formula	space group	case	method	remark	result	observed
hawleyite (cadmium sulphide)	-	Na incorporated on the Cd sublattice	r2SCAN with HSE06 band edges + a polaron self-interaction correction	may be too deep; a charge may not be stable; this method missed its lab check	(-/0) acceptor level above the valence band 0.41 eV; (-/0) acceptor level below the conduction band 1.70 eV	CdS (P63mc): defect level above the valence band 169 meV, or 0.169 eV (for Na, acceptor, Cd site)
bare Ru(0001)	-	full inhibitor layer of FC6H4NH2 (bound by FC6H4NH2 → C6H5NF* + ½ H2), 1.57 nm² cell, 2.5 molecules per nm²	RPBE//r2SCAN+rVV10	r2SCAN+rVV10 missed its lab check on layers' densities and losses	layer-averaged reaction energy per molecule 0.12 eV; ΔE_rxn for re-adsorbing the most weakly bound molecule 0.64 eV	-
near-interfacial (V_O + F) defect in the a-Al2O3/bixbyite In2O3(001) heterostructure	-	1.9 Å into the amorphous Al2O3 from interface 1	HISS	one site in one model; includes a wider rearrangement of the stack; a lower structure may be missing; not checked against measurements	passivation reaction energy Er w.r.t. molecular F2, with the Fermi level midway between the VBM and CBM of In2O3 in the bixbyite structure (negative values exothermic) -2.54 eV; passivation reaction energy (negative if exothermic) from HF, releasing 1/2 H2 (Fermi level at mid-gap of bixbyite In2O3) 0.50 eV	-
wurtzite aluminum nitride	-	B incorporated on the Al sublattice, in its lowest form at each charge	r2SCAN	not checked against measurements	V_rel (q = 0) -10.0 Å^3; slope of the defect formation energy versus biaxial strain in the (001) plane (tensile positive) for charge state 0 205 meV/%; strain coefficient of the formation energy for uniaxial stress along [100], tension positive, charge state q = 0 73 meV/%	-
Cu3Au-type Ir3V	-	r2SCAN structure	r2SCAN + SOC + Boltzmann transport with a constant mean free path	the same calculation in r2SCAN missed its lab check	ordinary RH (295 K, B → 0) 0.230 ×10⁻¹⁰ m³/C	-
aqueous conversion of [Cu(C6H5O7)(OH)(H2O)]²⁻ (distorted square pyramidal, doublet, ligand bound by 1 alcohol OH and 2 carboxyl O, protonated at coordinated alcohol O) to [Cu(C6H5O7)(OH)(H2O)2]²⁻ (octahedral, doublet, ligand bound by 1 alcohol OH and 2 carboxyl O, protonated at coordinated alcohol O)	-	balanced by liquid water; ligand, in any protonation state: citrate	PBE0-D3(BJ)/SMD//B3LYP-D4 with no outer waters	not checked against measurements	change in standard Gibbs free energy at 25 °C 15.8 kJ/mol	-
amorphous InGaZnO4 quenched at 270 K/ps	-	O atom (bonded to 3 In and 1 Zn; 2.98 Å from the defect) at interstitial H (charge +1; as a hydroxyl; nearest metals Zn at 2.6 Å, Zn at 2.6 Å, Zn at 2.7 Å, In at 2.9 Å and Ga at 3.1 Å)	HSE06 on r2SCAN geometries	such values missed their lab check; a learned potential made the glass	electric quadrupole coupling constant C_Q of the O-17 nucleus -3.03 MHz	-
Si–O bond cleavage in Si(OH)3-OSi(OSiH3)3 (a cluster model of SiO2) by HF in aqueous solution	-	3 further explicit waters, etchant at 1 mol/L, associative path	B3LYP-D4/C-PCM	this method missed its lab check	Gibbs free energy rise ΔG (25 °C, between the two barrier-defining points of ωB97M-V) 62.4 kJ/mol	-
gas-phase reaction P(OMe)3 → P(OMe)2 + OMe	-	-	a collision-limit estimate on ωB97M-V//PBE0-D3(BJ)	not checked against measurements	upper-limit estimate of log10(k∞ / s⁻¹) at T = 200 °C -23.2; upper-limit estimate of log10(k∞ / s⁻¹) at T = 300 °C -15.8; upper-limit estimate of log10(k∞ / s⁻¹) at T = 400 °C -10.6	-
gaseous RhO(OH)2	-	name: dihydroxooxorhodium	binary-encounter-Bethe (BEB) theory on Hartree-Fock orbitals with an ωB97M-V threshold	not checked against measurements; Hartree-Fock's electronic state may differ from DFT's	total electron-impact ionization cross section at the peak 9.00 Å²; electron energy E_max at peak ionization cross section 98 eV	-
gaseous MoOCl2	-	name: dichlorooxomolybdenum	ωB97M-V//ωB97X-D3(BJ)	-	ground-state 2S + 1 value 3	-
Mo3Si	Pm-3n	free-standing 0.67 nm thick (100) film, 5 atomic layers, both faces Mo/Si-terminated, 300 K, current along the more conductive in-plane <100> axis, by projection on atomic spheres	r2SCAN	-	layer-resolved ballistic conductance fraction (layer 1 from the top, mixed Mo–Si plane) 29.2 %; proportion of the total ballistic conductance G_bal in atomic plane 2 from the top (a plane of molybdenum) 11.2 %; layer-resolved ballistic conductance fraction (layer 3 from the top, mixed Mo–Si plane) 19.2 %	-
gaseous CH2Br2	-	-	PBE0-D3(BJ)	-	molecular dipole moment 1.43 D; E(HOMO) -8.15 eV; calculated H-L gap 7.03 eV; ZPE 74.2 kJ/mol; standard molar entropy S°_m(298 K) 293 J/(mol K); harmonic wavenumber of the strongest infrared band 668 cm⁻¹	-
cubic Cu (copper)	Fm-3m	interstitial F	PBEsol	not checked against measurements	formation energy relative to the most stable F site 0.98 eV	-
second intermediate in the aqueous cleavage of the Si-N bond of Si(NH2)(OH)2-NH2 (a cluster model of silicon nitride) by HF with H3O⁺	-	3 further explicit waters, etchant at 1 mol/L, its parts already together, associative path; at this point: adduct	B3LYP-D4/C-PCM	-	Si–N distance to the leaving group 1.958 Å	-
reaction of adsorbed NH3 with adsorbed F to give adsorbed NH2 and adsorbed HF on Al-terminated γ-TiAl(110)	-	-	r2SCAN+rVV10//rev-vdW-DF2	not checked against measurements; the slab's lower magnetic state isn't used	energy change of the surface reaction, each species adsorbed on its own 1.16 eV	-
amorphous indium gallium oxide (3:1 In:Ga) with one O replaced by F	-	at an O site originally bonded to Ga at 1.91 Å, In at 2.20 Å, In at 2.21 Å, In at 2.33 Å, Fermi level at the conduction band minimum, against ½F2 and ½O2	HISS	a learned potential made the glass; not checked against measurements; one site in one model	E_f (q = +1) -0.41 eV; E_f (q = -1) 0.47 eV	-
Y,Nb-codoped polar orthorhombic HfO2 (Pca2₁) with 6.25% Y and 6.25% Nb on the cation sites	-	stress-free, one quasi-random Hf28Y2Nb2O64 cell	r2SCAN+rVV10	-	volume/cation 33.32 Å^3; average polar distortion amplitude per anion, measured from the fluorite positions 0.285 Å	-
uncovered (110) face of molybdenum	-	Si atom (in C3H9Si; bonded to 3 C, and to 3 Mo of the surface) of the adsorbed product of the step SiHMe3 → SiMe3* + H*, coverage 0.89 per nm²	PBEsol ΔSCF on r2SCAN+rVV10 geometries	its lab check passed, but had no case like this; the product may have lower forms	silicon 2p3/2 electron binding energy below the Fermi level after calibration against a single experimental peak 99.87 eV	-
gas-phase dissociative ionization e⁻ + Pt(MeCp) → Pt⁺ + MeCp + 2 e⁻	-	-	ωB97M-V//ωB97X-D3(BJ)	not checked against measurements; far from the other functionals	thermodynamic energy threshold E_thr at 0 K 11.00 eV	-
dissociative attachment process e + GeH(SiH3) → H⁻ + Ge(SiH3) in the gas phase	-	-	ωB97M-V//ωB97X-D3(BJ)	not checked against measurements	thermodynamic energy threshold E_thr at 0 K 2.11 eV	-
a single Zn adatom on Ni(111)	-	-	RPBE	the same calculation in r2SCAN+rVV10 missed its lab check on metal adatoms	ΔE_ads from the free atom (negative = exothermic) -1.098 eV	-
the reaction MoO2Br2* → MoO2Br* + Br* on Si-terminated tetragonal MoSi2(112)	-	-	harmonic transition-state theory on optB88-vdW//rev-vdW-DF2	the same calculation in rev-vdW-DF2 missed its lab check on barriers; the surface itself rearranges	log10(k_rev/s⁻¹) at 300 °C, per site at unit coverages 2.1	-
Si-doped polar orthorhombic Hf0.5Zr0.5O2 (Pca2₁) with Si on 6.25% of cation sites	-	(001) film at -3% biaxial strain, one quasi-random Hf15Zr15Si2O64 cell, uniform polarization reversal with the polar and spacer layers swapping roles	r2SCAN+rVV10	-	mean anion travel with respect to the cation sublattice 0.560 Å; path-averaged effective charge of an anion -2.02 e	-